hexagonal Co in P6₃/mmc, #194, cleavage through a sheet of In on Co sites in the (0001) plane, In coverage 4.78 atoms nm⁻² or 1 per 4 primitive 1×1 cells, no net cell charge, cleavage through a 1.98 Å interlayer gap
functional: DFT-PBEsol
max. atomic magnetic moment (rigid opening displacement δ = 0.25 Å): 1.69 Bohr magnetons
max. atomic magnetic moment (rigid opening displacement δ = 0.45 Å): 1.73 Bohr magnetons
max. atomic magnetic moment (rigid opening displacement δ = 0.53 Å): 1.74 Bohr magnetons
max. atomic magnetic moment (rigid opening displacement δ = 0.65 Å): 1.75 Bohr magnetons
max. atomic magnetic moment (rigid opening displacement δ = 0.9 Å): 1.77 Bohr magnetons
max. atomic magnetic moment (rigid opening displacement δ = 1.4 Å): 1.78 Bohr magnetons